First-principles data

TaSiAs (P4/nmm); r²SCAN; superconducting transition temperature for μ* = 0.10 0.00 K; superconducting transition temperature for μ* = 0.16 0.00 K
YAu2 (I4/mmm); PBEsol + spin-orbit coupling; superconducting transition temperature for μ* = 0.10 0.00 K; superconducting transition temperature for μ* = 0.16 0.00 K
cuprostibite (dicopper antimonide); r²SCAN; superconducting transition temperature for μ* = 0.10 0.00 K; superconducting transition temperature for μ* = 0.16 0.00 K
Pd2PtAg (Cmmm); r²SCAN; superconducting transition temperature for μ* = 0.10 0.00 K; superconducting transition temperature for μ* = 0.16 0.00 K
Ca2Ir2Cu (Immm); PBEsol + spin-orbit coupling; superconducting transition temperature for μ* = 0.10 0.00 K; superconducting transition temperature for μ* = 0.16 0.00 K
Hf5ZnSb3 (P63/mcm); PBEsol + spin-orbit coupling; superconducting transition temperature for μ* = 0.10 0.00 K; superconducting transition temperature for μ* = 0.16 0.00 K
La8As4Se3S (R-3m); r²SCAN; superconducting transition temperature for μ* = 0.10 0.00 K; superconducting transition temperature for μ* = 0.16 0.00 K
MoB3 (R-3m); r²SCAN; superconducting transition temperature for μ* = 0.10 0.00 K; superconducting transition temperature for μ* = 0.16 0.00 K
Sc3AlO (Pm-3m); r²SCAN; superconducting transition temperature for μ* = 0.10 1.2 K; superconducting transition temperature for μ* = 0.16 0.18 K
La3InGa2 (P4/mmm); r²SCAN; superconducting transition temperature for μ* = 0.10 0.17 K; superconducting transition temperature for μ* = 0.16 0.00 K
Ca2PdGe3 (P6/mmm); r²SCAN; superconducting transition temperature for μ* = 0.10 0.00 K; superconducting transition temperature for μ* = 0.16 0.00 K
ZrPd2Si2 (I4/mmm); r²SCAN; superconducting transition temperature for μ* = 0.10 2.2 K; superconducting transition temperature for μ* = 0.16 0.78 K
Sc5MgZn6 (Immm); r²SCAN; superconducting transition temperature for μ* = 0.10 0.16 K; superconducting transition temperature for μ* = 0.16 0.00 K
MgZr2 (R-3m); r²SCAN; superconducting transition temperature for μ* = 0.10 2.1 K; superconducting transition temperature for μ* = 0.16 0.74 K
dihafnium sulfide (P-3m1); PBEsol + spin-orbit coupling; superconducting transition temperature for μ* = 0.10 0.00 K; superconducting transition temperature for μ* = 0.16 0.00 K
Rb2Au3 (Immm); PBEsol + spin-orbit coupling; superconducting transition temperature for μ* = 0.10 0.00 K; superconducting transition temperature for μ* = 0.16 0.00 K
SrPd4P2 (P42/mnm); r²SCAN; superconducting transition temperature for μ* = 0.10 0.94 K; superconducting transition temperature for μ* = 0.16 0.20 K
Y3Ru4Si12 (Cmce); GGA-PBEsol; superconducting transition temperature for μ* = 0.10 2.7 K; superconducting transition temperature for μ* = 0.16 0.75 K
Al8C3N4 (R-3m); r²SCAN; superconducting transition temperature for μ* = 0.10 0.00 K; superconducting transition temperature for μ* = 0.16 0.00 K
CaLaSn2 (Amm2); r²SCAN; superconducting transition temperature for μ* = 0.10 1.1 K; superconducting transition temperature for μ* = 0.16 0.25 K
Mg3Ru2 (P4132); r²SCAN; superconducting transition temperature for μ* = 0.10 0.00 K; superconducting transition temperature for μ* = 0.16 0.00 K
Y8C3O (R-3m); r²SCAN; superconducting transition temperature for μ* = 0.10 0.00 K; superconducting transition temperature for μ* = 0.16 0.00 K
YTiNi (P4/nmm); r²SCAN; superconducting transition temperature for μ* = 0.10 1.7 K; superconducting transition temperature for μ* = 0.16 0.48 K
BaPtGe (P213); r²SCAN; superconducting transition temperature for μ* = 0.10 0.00 K; superconducting transition temperature for μ* = 0.16 0.00 K
Chevrel phase CaMo6S8; r²SCAN; superconducting transition temperature for μ* = 0.10 26 K; superconducting transition temperature for μ* = 0.16 21 K
FeB-type zirconium monogermanide; r²SCAN; superconducting transition temperature for μ* = 0.10 0.00 K; superconducting transition temperature for μ* = 0.16 0.00 K
ZrSi2 (Pnma); r²SCAN; superconducting transition temperature for μ* = 0.10 0.00 K; superconducting transition temperature for μ* = 0.16 0.00 K
YAlGe (Cmcm); r²SCAN; superconducting transition temperature for μ* = 0.10 0.00 K; superconducting transition temperature for μ* = 0.16 0.00 K
ZrAgSn2 (P4/nmm); r²SCAN; superconducting transition temperature for μ* = 0.10 1.0 K; superconducting transition temperature for μ* = 0.16 0.21 K
YCo2B2 (I4/mmm); r²SCAN; superconducting transition temperature for μ* = 0.10 0.00 K; superconducting transition temperature for μ* = 0.16 0.00 K
SrGa4 (I4/mmm); r²SCAN; superconducting transition temperature for μ* = 0.10 0.14 K; superconducting transition temperature for μ* = 0.16 0.00 K
ScB4 (P4/mbm); r²SCAN; superconducting transition temperature for μ* = 0.10 0.45 K; superconducting transition temperature for μ* = 0.16 0.00 K